Computed values

Ru6ZnSi5 (C2/m), neutral Si vacancy (site 2 of 3), 24-atom cell | r2SCAN+SOC | DOS near EF (about ±0.4 eV): 0.557 states/eV per atom
Ta4NbN5 (Cm), Hf_Ta (site 3 of 4), on 1 of 12 sublattice sites | HSEsol | DOS near EF (about ±0.4 eV): 0.188 states/eV per atom
Cr2RhN (P-6m2), neutral V_Rh, 36-atom supercell, referenced to the pure elements | MACE-MPA-0 (machine-learned potential) | defect formation enthalpy ΔHf: 2.0 eV
SrCa3Cu4 (P3m1), (11-20) surface, 6.2 Å film | SevenNet-l3i5 (machine-learned potential) | surface energy σ: 0.4 J/m2
K3BP2 (C2/c), (110) surface, 6.2 Å film | HISS | computed minimum direct band gap: 2.169 eV
SrZn2F6 (P-31m) | BEEF-vdW | conduction-band effective mass: 0.54 m_0
Mg2PtPd3 (Cmmm) | PET-OMAD-S (machine-learned potential) (remark: without LO-TO splitting) | highest Γ-point phonon frequency: 294 1/cm
La2YScO6 (P-6m2) | DFT-PBEsol | C12: 95.71 GPa | C13: 52.32 GPa | C33: 334.0 GPa | C44: 26.56 GPa | polycrystalline Poisson's ratio ν (Hill average): 0.349 | polycrystalline longitudinal sound velocity: 6.046 km s⁻¹